Relaxed structures from a DFT study of these cases:
- an O vacancy with added 2 H near the interface of HfO2 on GaN(0001)
- an O vacancy near the interface of HfO2 on GaN(0001)

They can include metastable forms and reference structures, such as a clean host or a free molecule. Learned potentials proposed many of the starting structures, and made any amorphous part.

A periodic cell (Ga75H6Hf36N75O72), relaxed in r2SCAN:
264
Lattice="11.4785 0 0 -0.4415 11.47 0 0.3635 -0.1144 23.3649" pbc="T T T"
N 6.728 0.449 0.075
N 8.939 2.638 0.087
N 5.771 3.423 0.082
N 4.89 6.426 0.134
N 10.272 7.893 0.08
N 1.013 10.295 0.091
N 0.609 1.67 0.154
N 2.58 4.024 0.165
N 10.975 4.745 0.182
N 1.857 7.068 0.173
N 7.02 8.664 0.187
N 4.173 9.379 0.19
N 3.671 1.026 0.326
N 8.015 5.664 0.267
N 9.35 10.973 0.307
Ga 4.378 4.614 0.743
Ga 0.567 8.469 0.696
Ga 8.843 9.11 0.7
Ga 2.813 10.637 0.748
Ga 8.491 0.88 0.787
Ga 10.725 2.949 0.83
Ga 7.539 3.823 0.791
Ga 1.259 5.305 0.829
Ga 9.84 6.137 0.831
Ga 5.854 10.103 0.828
Ga 5.4 1.667 0.858
Ga 2.271 2.249 0.927
Ga 6.646 6.893 0.944
Ga 3.566 7.652 0.91
Ga -0.309 11.45 0.951
N 8.486 0.798 2.75
N 4.463 4.613 2.738
N 0.529 8.436 2.701
N 8.903 9.177 2.707
N 2.75 10.709 2.744
N 5.396 1.575 2.794
N 10.691 3.033 2.798
N 7.59 3.85 2.759
N 1.369 5.356 2.787
N 9.789 6.139 2.785
N 6.684 6.893 2.847
N 3.597 7.663 2.83
N 5.844 10.011 2.784
N 0.086 -0.008 2.855
N 2.289 2.291 2.85
Ga 6.732 0.307 3.427
Ga 3.631 1.014 3.417
Ga 8.917 2.569 3.421
Ga 5.815 3.369 3.405
Ga 2.714 4.098 3.418
Ga 11.094 4.835 3.424
Ga 8.035 5.622 3.438
Ga 4.909 6.374 3.437
Ga 1.811 7.148 3.403
Ga 10.241 7.934 3.378
Ga 7.154 8.704 3.404
Ga 4.077 9.46 3.404
Ga 0.997 10.185 3.415
Ga 9.333 10.952 3.407
Ga 0.519 1.784 3.474
N 10.236 7.923 5.348
N 6.735 0.276 5.373
N 3.628 1.026 5.367
N 0.517 1.796 5.41
N 8.925 2.562 5.382
N 5.838 3.343 5.36
N 2.73 4.095 5.376
N 11.108 4.847 5.385
N 8.032 5.622 5.389
N 4.936 6.389 5.379
N 1.835 7.15 5.362
N 7.158 8.683 5.361
N 4.075 9.443 5.359
N 0.973 10.202 5.374
N 9.351 10.967 5.369
Ga 11.559 0.008 6.017
Ga 8.493 0.782 6.037
Ga 5.403 1.546 5.977
Ga 2.291 2.299 5.999
Ga 7.609 3.833 6.023
Ga 4.504 4.605 5.994
Ga 1.396 5.367 6.007
Ga 9.801 6.142 6.015
Ga 6.705 6.907 6.012
Ga 3.606 7.664 5.995
Ga 0.514 8.418 6.008
Ga 8.916 9.188 6.021
Ga 5.839 9.956 5.999
Ga 2.747 10.707 5.992
Ga 10.68 3.072 6.06
N 5.42 1.528 7.915
N 2.29 2.293 7.949
N 4.526 4.601 7.935
N 5.84 9.946 7.948
N 2.749 10.702 7.936
N 11.564 0.028 7.977
N 8.507 0.778 7.999
N 10.698 3.077 8.029
N 7.635 3.822 7.982
N 1.407 5.365 7.965
N 9.798 6.14 7.971
N 6.703 6.91 7.972
N 3.609 7.658 7.955
N 0.51 8.413 7.963
N 8.916 9.191 7.979
Ga 3.65 1.027 8.521
Ga 5.848 3.309 8.542
Ga 2.755 4.082 8.526
Ga 0.97 10.208 8.55
Ga 6.73 0.249 8.592
Ga 8.031 5.631 8.593
Ga 4.934 6.387 8.593
Ga 1.844 7.152 8.594
Ga 10.222 7.916 8.643
Ga 7.155 8.694 8.645
Ga 4.082 9.437 8.585
Ga 9.377 10.957 8.647
Ga 0.538 1.8 8.675
Ga 8.954 2.546 8.689
Ga 11.115 4.877 8.651
N 3.693 1.022 10.44
N 6.746 0.223 10.536
N 5.854 3.296 10.47
N 2.792 4.068 10.458
N 8.003 5.63 10.542
N 4.078 9.438 10.54
N 0.977 10.202 10.477
N 11.132 4.938 10.609
N 4.908 6.384 10.561
N 1.837 7.148 10.573
N 10.211 7.928 10.601
N 7.143 8.705 10.605
N 9.4 10.949 10.61
N 0.587 1.8 10.678
N 8.958 2.533 10.702
Ga 2.743 10.732 11.043
Ga 5.442 1.522 11.13
Ga 2.424 2.293 11.076
Ga 7.583 3.836 11.082
Ga 4.542 4.558 11.099
Ga 1.481 5.307 11.092
Ga 0.501 8.462 11.118
Ga 11.607 -0.031 11.216
Ga 8.488 0.692 11.195
Ga 6.692 6.923 11.159
Ga 3.593 7.685 11.177
Ga 9.741 6.161 11.279
Ga 5.804 9.97 11.28
Ga 8.906 9.182 11.359
Ga 10.769 3.205 11.512
O 2.602 10.958 12.84
O 5.438 1.321 12.93
H 10.352 1.526 12.86
O 4.761 4.229 12.933
O 2.075 5.25 12.904
H 8.868 9.28 12.911
O 2.625 2.345 12.971
O 7.529 3.766 12.985
O 9.267 6.289 13.047
O 6.381 6.908 13.001
O 0.657 8.586 12.999
O 8.248 0.55 13.135
O 3.392 7.888 13.062
O 0.02 11.348 13.087
O 5.663 9.94 13.158
Hf 0.721 1.823 13.689
Hf 8.899 2.485 13.704
Hf 1.547 6.995 13.873
Hf 4.002 0.779 14.086
Hf 6.321 5.112 14.083
Hf 5.103 8.042 14.193
Hf 3.258 4.248 14.286
Hf 1.308 10.139 14.329
H 10.175 0.594 14.647
O 4.639 6.07 14.634
Hf 6.916 11 14.631
O 11.438 6.003 14.669
O 1.931 0.796 15.043
O 1.367 3.302 15.022
O 9.571 3.892 14.957
Hf 9.438 6.133 14.968
O 6.848 8.925 14.988
O 10.557 1.369 15.114
O 3.179 10.414 15.144
O 4.006 2.468 15.381
O 2.366 5.786 15.411
O 5.662 0.4 15.524
O 7.893 1.866 15.521
O 7.461 6.124 15.546
O 1.54 8.201 15.48
O 5.972 4.057 15.778
O -0.05 10.096 15.83
O 8.618 10.686 15.859
Hf 0.607 4.793 16.224
O 9.705 7.888 16.182
O 4.311 8.337 16.166
Hf 5.992 2.21 16.683
Hf 7.888 8.814 16.662
Hf 10.822 0.032 16.84
Hf 2.542 2.06 16.842
Hf 9.225 3.035 16.85
Hf 4.266 10.356 16.839
O 9.801 5.236 16.869
Hf 2.976 7.03 16.957
O 6.302 10.159 17.111
O 2.373 4.105 17.201
Hf 0.036 8.453 17.173
O 4.559 5.744 17.297
Hf 6.593 5.429 17.44
O 0.67 6.439 17.445
O 11.241 3.481 17.486
O 0.881 1.175 17.58
O 7.466 3.444 17.622
O 3.54 0.404 17.674
O 6.904 7.473 17.871
O 2.023 8.778 17.882
O 9.771 1.378 17.97
O 4.327 2.692 18.095
O 10.703 10.085 18.245
O 6.13 0.878 18.329
O 8.246 9.546 18.664
Hf 3.658 4.577 18.807
Hf 10.285 5.588 18.78
O 4.454 9.811 18.831
O 8.309 5.747 18.865
O 2.973 6.575 19.05
O 10.473 7.592 19.078
Hf 6.429 10.534 19.15
Hf 11.525 2.328 19.198
O 5.733 4.76 19.236
O 1.916 3.174 19.46
Hf 4.357 1.002 19.617
O 10.054 3.734 19.626
Hf 7.903 7.543 19.745
Hf 2.873 8.852 19.694
Hf 9.671 10.442 19.982
O 11.458 0.544 20.234
O 8.396 0.143 20.429
O 6.468 8.899 20.43
O 2.439 10.677 20.357
O 5.763 -0.01 20.736
O 5.52 2.425 20.713
O 1.404 7.908 20.862
O 3.814 4.654 20.972
O 9.08 8.696 20.988
Hf 6.083 4.359 21.134
O 1.201 5.208 21.128
O 9.941 5.924 21.056
O 4.045 7.878 21.066
O 2.869 1.523 21.153
O 7.895 3.39 21.244
O 6.834 6.425 21.169
O 11.198 9.834 21.23
O 11.528 2.8 21.319
Hf 10.887 7.761 21.279
Hf 7.116 1.319 21.486
Hf 2.666 6.41 21.495
Hf 1.482 -0.086 21.557
Hf 1.979 3.356 21.563
Hf 9.93 3.952 21.674
Hf 5.777 8.026 22.069
H 8.267 5.782 22.64
H 3.992 1.028 22.676
H 9.803 10.878 22.659

A periodic cell (Ga75H6Hf36N75O72, charge -1, net moment 1 μB), relaxed in r2SCAN:
264
Lattice="11.4785 0 0 -0.4415 11.47 0 0.3635 -0.1144 23.3649" pbc="T T T"
N 6.715 0.426 0.065
N 8.946 2.608 0.063
N 5.773 3.386 0.064
N 2.559 3.981 0.096
N 10.973 4.727 0.129
N 4.885 6.388 0.103
N 1.828 7.028 0.128
N 10.247 7.876 0.085
N 0.993 10.258 0.094
N 0.571 1.595 0.161
N 6.995 8.64 0.189
N 4.16 9.351 0.195
N 8.006 5.64 0.255
N 9.325 10.933 0.31
N 3.669 0.984 0.358
Ga 4.367 4.575 0.715
Ga 0.551 8.435 0.697
Ga 8.811 9.084 0.717
Ga 8.479 0.853 0.776
Ga 10.729 2.917 0.809
Ga 7.542 3.792 0.775
Ga 1.254 5.264 0.796
Ga 9.831 6.11 0.818
Ga 5.836 10.083 0.834
Ga 2.796 10.6 0.76
Ga 5.394 1.635 0.865
Ga 2.244 2.206 0.89
Ga 6.628 6.864 0.936
Ga 3.549 7.612 0.884
Ga -0.341 11.395 0.976
N 8.468 0.771 2.742
N 7.575 3.821 2.745
N 4.443 4.58 2.712
N 0.512 8.401 2.697
N 8.88 9.145 2.715
N 5.382 1.548 2.797
N 2.268 2.263 2.824
N 10.677 3.009 2.779
N 1.356 5.323 2.755
N 9.776 6.108 2.771
N 6.664 6.863 2.84
N 3.577 7.628 2.81
N 5.825 9.985 2.788
N 2.729 10.674 2.751
N -0.376 11.423 2.872
Ga 6.715 0.281 3.431
Ga 3.611 0.986 3.407
Ga 8.902 2.542 3.41
Ga 5.799 3.343 3.398
Ga 2.697 4.065 3.404
Ga 11.083 4.807 3.412
Ga 8.019 5.593 3.429
Ga 4.888 6.34 3.427
Ga 1.795 7.112 3.396
Ga 10.222 7.903 3.378
Ga 7.13 8.673 3.41
Ga 4.057 9.426 3.404
Ga 0.981 10.148 3.424
Ga 9.307 10.922 3.413
Ga 0.504 1.755 3.463
N 10.216 7.895 5.349
N 6.712 0.249 5.377
N 3.608 0.998 5.36
N 0.501 1.768 5.402
N 8.905 2.535 5.375
N 5.814 3.317 5.355
N 2.711 4.069 5.363
N 11.093 4.823 5.375
N 8.014 5.597 5.381
N 4.914 6.359 5.375
N 1.816 7.119 5.359
N 7.133 8.656 5.367
N 4.053 9.414 5.362
N 0.956 10.169 5.379
N 9.326 10.94 5.372
Ga 11.538 -0.023 6.009
Ga 8.469 0.755 6.037
Ga 5.378 1.52 5.979
Ga 2.278 2.274 5.991
Ga 10.662 3.048 6.043
Ga 7.585 3.809 6.013
Ga 4.48 4.577 5.998
Ga 1.38 5.338 6.008
Ga 9.781 6.114 6.011
Ga 6.682 6.878 6.012
Ga 3.585 7.636 5.999
Ga 0.495 8.389 6.013
Ga 8.893 9.16 6.024
Ga 5.815 9.931 6.008
Ga 2.727 10.683 5.999
N 5.39 1.504 7.923
N 2.279 2.273 7.941
N 4.496 4.575 7.945
N 2.724 10.686 7.949
N 11.539 -0.003 7.969
N 8.477 0.752 8.002
N 10.68 3.054 8.017
N 7.604 3.799 7.974
N 1.386 5.34 7.975
N 9.774 6.115 7.973
N 6.679 6.885 7.978
N 3.584 7.637 7.964
N 0.488 8.391 7.972
N 8.891 9.17 7.985
N 5.812 9.927 7.961
Ga 3.624 1.01 8.547
Ga 5.821 3.281 8.549
Ga 6.699 0.23 8.606
Ga 0.531 1.766 8.629
Ga 2.729 4.053 8.552
Ga 11.094 4.856 8.639
Ga 8.005 5.603 8.593
Ga 4.908 6.363 8.599
Ga 1.822 7.129 8.604
Ga 10.197 7.894 8.641
Ga 7.129 8.672 8.648
Ga 4.053 9.419 8.599
Ga 0.946 10.188 8.562
Ga 8.926 2.526 8.653
Ga 9.354 10.937 8.653
N 3.656 1.014 10.473
N 5.835 3.262 10.48
N 2.762 4.038 10.492
N 7.979 5.596 10.547
N 0.945 10.193 10.497
N 6.715 0.215 10.558
N 0.579 1.761 10.62
N 11.103 4.89 10.623
N 4.88 6.361 10.57
N 1.805 7.127 10.589
N 10.185 7.899 10.601
N 7.116 8.687 10.61
N 4.043 9.425 10.559
N 9.376 10.934 10.623
N 8.965 2.516 10.672
Ga 7.569 3.796 11.088
Ga 4.526 4.532 11.117
Ga 1.462 5.29 11.128
Ga 0.469 8.448 11.118
Ga 2.713 10.722 11.079
Ga 11.581 -0.037 11.242
Ga 8.46 0.677 11.21
Ga 5.404 1.501 11.179
Ga 2.388 2.272 11.159
Ga 6.668 6.9 11.152
Ga 3.567 7.665 11.189
Ga 10.779 3.076 11.261
Ga 9.711 6.137 11.277
Ga 5.775 9.951 11.293
Ga 8.881 9.162 11.364
H 0.098 3.511 12.735
H 10.261 1.919 12.902
O 4.768 4.205 12.948
O 2.072 5.281 12.936
H 8.866 9.231 12.915
O 2.51 11.004 12.867
O 5.35 1.292 12.985
O 7.483 3.661 12.97
O 6.393 6.885 12.996
O 0.612 8.62 12.999
O 0.339 0.023 13.113
O 8.204 0.502 13.134
O 2.544 2.371 13.056
O 9.259 6.236 13.053
O 3.372 7.88 13.079
O 5.609 9.908 13.168
Hf 0.588 1.911 13.917
Hf 8.678 2.352 13.948
Hf 1.529 7.042 13.884
Hf 6.367 5.088 14.079
Hf 3.873 0.846 14.156
Hf 5.109 8.015 14.186
Hf 3.277 4.296 14.315
Hf 1.205 10.197 14.321
O 4.661 6.033 14.619
O 11.436 5.99 14.682
Hf 6.815 10.995 14.672
O 9.189 4.018 14.961
Hf 9.429 6.143 14.979
O 6.824 8.921 14.986
O 1.797 0.825 15.104
O 1.431 3.388 15.176
O 3.026 10.48 15.198
O 10.438 1.781 15.32
O 2.392 5.879 15.427
O 3.938 2.522 15.488
O 1.461 8.253 15.487
O 5.526 0.4 15.553
O 7.72 1.681 15.556
O 7.448 6.205 15.556
O 6.004 4.06 15.767
O 11.31 10.12 15.791
O 8.541 10.696 15.868
O 4.27 8.387 16.107
O 9.684 7.904 16.218
Hf 0.671 4.925 16.312
Hf 10.722 0.154 16.656
Hf 5.947 2.218 16.715
Hf 7.862 8.836 16.659
Hf 9.373 3.114 16.881
O 9.947 5.235 16.87
Hf 4.16 10.397 16.854
Hf 2.475 2.214 17.048
Hf 2.967 7.119 16.978
O 6.225 10.181 17.084
Hf -0.014 8.562 17.178
O 4.648 5.85 17.296
O 2.403 4.336 17.367
Hf 6.678 5.441 17.416
O 0.689 6.568 17.519
O 0.833 1.151 17.557
O 7.539 3.451 17.557
O 11.381 3.538 17.559
O 3.529 0.517 17.718
O 6.902 7.492 17.88
O 2.034 8.893 17.861
O 9.787 1.412 18.016
O 4.401 2.824 18.117
O 10.621 10.182 18.184
O 6.103 0.916 18.351
O 8.182 9.574 18.658
Hf 3.815 4.74 18.793
Hf 10.369 5.631 18.848
O 8.394 5.792 18.827
O 4.42 9.815 18.83
O 3.061 6.723 19.046
O 10.403 7.658 19.107
Hf 6.367 10.563 19.139
Hf 11.504 2.243 19.187
O 5.856 4.833 19.243
O 2.088 2.702 19.315
Hf 4.302 1.138 19.632
O 10.067 3.723 19.612
Hf 7.898 7.585 19.711
Hf 2.843 8.912 19.706
Hf 9.637 10.468 19.942
O 11.382 0.558 20.316
O 8.348 0.158 20.414
O 6.424 8.914 20.422
O 2.35 10.715 20.351
O 5.699 0.043 20.73
O 5.528 2.495 20.696
O 1.352 5.116 20.731
O 1.342 7.881 20.832
O 3.889 4.698 20.943
O 9.028 8.742 20.997
O 10.048 5.9 21.059
O 3.991 7.912 21.113
O 7.92 3.408 21.246
Hf 6.142 4.402 21.16
O 6.879 6.456 21.168
O 11.169 9.854 21.223
O 2.945 1.487 21.321
O 11.645 2.849 21.279
Hf 10.832 7.826 21.299
Hf 2.108 3.342 21.437
Hf 2.631 6.43 21.433
Hf 7.082 1.327 21.482
Hf 1.438 -0.064 21.611
Hf 9.972 3.924 21.66
Hf 5.77 8.029 22.06
H 8.266 5.764 22.629
H 3.987 0.971 22.705
H 9.785 10.826 22.663

A periodic cell (Ga75H6Hf36N75O72, charge +2), relaxed in r2SCAN:
264
Lattice="11.4785 0 0 -0.4415 11.47 0 0.3635 -0.1144 23.3649" pbc="T T T"
N 8.957 2.595 0.04
N 5.785 3.348 0.026
N 6.727 0.402 0.059
N 0.558 1.566 0.145
N 2.563 3.947 0.093
N 10.99 4.718 0.105
N 4.918 6.344 0.054
N 1.838 7.005 0.078
N 10.249 7.871 0.131
N 0.992 10.234 0.095
N 8.032 5.611 0.229
N 7.008 8.607 0.171
N 4.181 9.323 0.177
N 9.322 10.913 0.317
N 3.673 0.952 0.353
Ga 4.381 4.538 0.697
Ga 0.576 8.415 0.72
Ga 2.807 10.567 0.749
Ga 8.482 0.838 0.776
Ga 10.736 2.899 0.806
Ga 7.544 3.77 0.762
Ga 1.274 5.25 0.785
Ga 9.841 6.087 0.829
Ga 3.574 7.586 0.844
Ga 8.804 9.075 0.751
Ga 5.84 10.055 0.822
Ga 5.397 1.602 0.859
Ga 2.243 2.17 0.883
Ga 6.644 6.83 0.933
Ga -0.344 11.365 0.987
N 8.466 0.754 2.739
N 7.571 3.8 2.728
N 4.444 4.553 2.69
N 1.357 5.301 2.739
N 0.517 8.373 2.7
N 8.877 9.122 2.726
N 2.728 10.648 2.74
N 5.378 1.527 2.786
N 2.263 2.237 2.813
N 10.676 2.991 2.768
N 9.774 6.081 2.768
N 6.666 6.836 2.829
N 3.58 7.595 2.776
N 5.83 9.958 2.776
N -0.378 11.401 2.875
Ga 6.708 0.259 3.418
Ga 3.609 0.961 3.399
Ga 8.897 2.527 3.404
Ga 5.795 3.318 3.388
Ga 2.696 4.04 3.391
Ga 11.086 4.787 3.41
Ga 8.016 5.567 3.428
Ga 4.885 6.312 3.414
Ga 1.804 7.084 3.392
Ga 10.222 7.875 3.376
Ga 7.123 8.647 3.413
Ga 4.057 9.396 3.381
Ga 0.983 10.124 3.42
Ga 9.303 10.904 3.411
Ga 0.501 1.736 3.46
N 5.8 3.3 5.34
N 10.206 7.865 5.339
N 4.04 9.386 5.338
N 6.692 0.232 5.361
N 3.598 0.979 5.353
N 0.49 1.752 5.399
N 8.887 2.524 5.367
N 2.699 4.05 5.352
N 11.083 4.806 5.371
N 8.002 5.574 5.379
N 4.904 6.333 5.36
N 1.807 7.092 5.354
N 7.122 8.629 5.366
N 0.943 10.142 5.372
N 9.316 10.915 5.363
Ga 8.453 0.734 6.003
Ga 5.367 1.51 5.975
Ga 2.271 2.258 5.985
Ga 10.647 3.032 6.027
Ga 7.558 3.791 6.015
Ga 4.468 4.553 5.991
Ga 1.369 5.312 6.013
Ga 9.766 6.091 6.013
Ga 6.667 6.849 6.01
Ga 3.577 7.611 5.984
Ga 0.48 8.36 6.004
Ga 8.888 9.131 6.009
Ga 5.797 9.912 5.983
Ga 2.718 10.658 5.976
Ga 11.087 11.425 5.99
N 5.375 1.507 7.925
N 2.269 2.261 7.94
N 4.477 4.552 7.936
N 3.568 7.611 7.944
N 5.787 9.915 7.932
N 2.706 10.659 7.923
N 11.525 -0.024 7.952
N 8.455 0.728 7.956
N 10.649 3.04 8.002
N 7.558 3.787 7.98
N 1.358 5.311 7.987
N 9.746 6.09 7.982
N 6.657 6.855 7.98
N 0.453 8.36 7.963
N 8.889 9.135 7.968
Ga 3.613 0.978 8.524
Ga 0.932 10.153 8.526
Ga 6.683 0.221 8.57
Ga 0.511 1.756 8.574
Ga 8.878 2.503 8.598
Ga 5.78 3.281 8.607
Ga 2.727 4.044 8.571
Ga 11.056 4.836 8.645
Ga 7.984 5.577 8.616
Ga 4.877 6.328 8.596
Ga 1.802 7.113 8.584
Ga 7.113 8.66 8.588
Ga 4.031 9.394 8.571
Ga 9.323 10.916 8.6
Ga 10.173 7.855 8.669
N 3.642 0.97 10.45
N 6.705 0.218 10.518
N 2.755 4.039 10.515
N 1.777 7.125 10.546
N 7.104 8.696 10.535
N 4.017 9.404 10.535
N 0.92 10.159 10.468
N 0.535 1.764 10.588
N 8.888 2.489 10.581
N 5.776 3.277 10.571
N 7.936 5.573 10.591
N 4.842 6.329 10.563
N 9.339 10.924 10.567
N 11.019 4.85 10.661
N 10.148 7.842 10.669
Ga 11.553 -0.052 11.072
Ga 2.376 2.253 11.076
Ga 10.65 3.032 11.125
Ga 7.538 3.755 11.144
Ga 1.396 5.284 11.088
Ga 6.614 6.925 11.052
Ga 0.451 8.418 11.137
Ga 2.683 10.688 11.069
Ga 8.438 0.691 11.182
Ga 5.386 1.475 11.162
Ga 3.545 7.638 11.151
Ga 5.763 9.95 11.195
Ga 4.473 4.546 11.313
Ga 8.843 9.159 11.321
Ga 9.624 6.094 11.415
H 10.647 2.91 12.83
O 2.558 2.158 12.932
O 1.731 5.271 12.868
O 6.413 7.083 12.895
H 8.813 9.295 12.881
O 2.424 10.934 12.865
O 11.639 -0.056 13.046
O 5.446 1.227 12.975
O 7.657 3.684 13.042
O 0.653 8.574 13.014
O 8.449 0.669 13.096
O 3.425 7.803 13.059
O 5.66 10.005 13.066
O 4.832 4.5 13.177
O 9.031 6.053 13.26
H 10.295 11.256 13.373
Hf 1.625 6.955 13.813
Hf 6.764 5.387 13.923
Hf 0.858 1.934 13.967
Hf 3.93 0.769 14.094
Hf 8.833 2.486 14.225
Hf 5.126 8.207 14.17
Hf 1.27 10.067 14.411
Hf 6.859 11.124 14.489
O 0.015 6.023 14.736
O 5.136 6.329 14.837
O 10.529 1.499 14.955
O 6.834 9.055 14.953
O 1.918 0.769 15.108
Hf 4.081 4.583 15.14
Hf 9.572 6.173 15.226
O 3.12 10.408 15.151
O 1.258 3.274 15.288
O 7.595 1.634 15.425
O 2.555 6.002 15.395
O 5.568 0.284 15.523
O 4.05 2.42 15.49
O 9.254 3.992 15.489
O 1.425 8.291 15.533
O 6.004 4.114 15.651
O 7.59 6.198 15.651
O 11.304 10.261 15.802
O 8.485 10.783 15.89
O 4.312 8.457 16.146
O 9.713 8.014 16.212
Hf 0.82 4.95 16.284
Hf 10.597 0.29 16.623
Hf 5.953 2.128 16.69
Hf 7.829 8.901 16.654
Hf 4.229 10.412 16.89
Hf 2.519 2.117 16.992
O 2.658 4.207 17.05
Hf 2.976 7.262 17.032
O 10.308 5.497 17.094
O 4.512 5.708 17.142
Hf -0.017 8.661 17.194
O 6.24 10.085 17.218
Hf 6.557 5.457 17.381
O 0.789 1.251 17.511
O 7.293 3.407 17.596
O 1.002 6.61 17.577
O 3.498 0.47 17.716
Hf 9.217 3.775 17.675
O 9.837 1.784 17.931
O 0.306 3.901 17.933
O 6.914 7.454 17.87
O 2.023 8.993 17.917
O 4.482 2.809 18.079
O 10.599 10.293 18.173
O 6.028 0.801 18.286
O 8.312 5.526 18.64
O 8.235 9.519 18.663
Hf 3.703 4.66 18.803
O 4.414 9.807 18.887
O 3.231 6.77 19.038
O 10.494 7.61 19.019
Hf 11.235 5.692 19.097
Hf 11.562 2.275 19.152
O 5.69 4.935 19.245
Hf 6.385 10.471 19.213
O 2.321 2.688 19.274
Hf 4.312 1.168 19.584
O 10.095 3.819 19.601
Hf 8.029 7.394 19.588
Hf 2.836 8.989 19.752
Hf 9.641 10.448 19.944
O 11.363 0.612 20.333
O 1.464 5.129 20.273
O 8.362 0.145 20.393
O 6.487 8.773 20.363
O 2.335 10.771 20.39
O 5.551 2.505 20.639
O 5.716 0.052 20.739
O 1.304 7.797 20.753
O 9.052 8.654 20.933
O 3.842 4.684 20.991
O 10.264 5.906 21.041
Hf 6.156 4.4 21.13
O 7.004 6.379 21.133
O 0.233 2.968 21.227
O 7.941 3.413 21.204
O 3.975 7.932 21.173
O 11.172 9.878 21.227
O 2.921 1.514 21.37
Hf 2.199 3.335 21.429
Hf 2.675 6.458 21.373
Hf 10.825 7.885 21.403
Hf 7.086 1.32 21.485
Hf 1.405 -0.016 21.651
Hf 9.984 3.931 21.685
Hf 5.85 7.968 22.028
H 8.247 5.754 22.611
H 4.006 0.93 22.701
H 9.776 10.807 22.67
